At the MACE-MPA-0 (machine-learned potential) level, GaAl4As5 (space group Imm2) shows a lowest q = 0 optical phonon frequency ν_opt (minus sign if imaginary) of 67.65 cm^-1. According to GGA-PBEsol, the neutral v_{Fe} defect (site 1 of 2) in L12-ordered PtFe3 (supercell size: 32 atoms) has a mean outward relaxation of the nearest neighbours around the defect of -0.051 angstrom and a maximum change in position of a host atom of 0.134 angstrom. At the RPBE level, zirconium palladium oxide (Zr4Pd2O) (space group Fd-3m, no. 227) (remark: doubtful) shows an average DOS within approximately ±0.4 eV of the Fermi level of 0.977 states/eV per atom. At the GGA-PBEsol level, indium antimonide-IV (space group Cmcm, no. 63) shows a lattice constant a of 6.022 angstrom, a lattice constant b of 6.236 angstrom and a cell parameter along the c axis of 17.28 angstrom.